DFT results

According to DFT (r2SCAN), Al$_{3}$Rh$_{4}$Y in R$\bar{3}$m, no. 166 has an intensity reflection coefficient at 450 nm of 47 %, an intensity reflection coefficient at 550 nm of 51 %, an intensity reflection coefficient at 633 nm of 52 % and an intensity reflection coefficient at 650 nm of 54 %.